First-principles data

- trigonal W3V8Ti (space group P3m1): r2SCAN meta-GGA unscreened Drude plasma energy 3.18 eV, smallest eigenvalue of the unscreened plasma frequency tensor 2.16 eV, lowest bulk plasmon energy 21.44 eV, fraction of incident sunlight absorbed by an opaque specimen 39 %, T_vis of a 10 nm film 12 %, width of the hyperbolic region 0.00 eV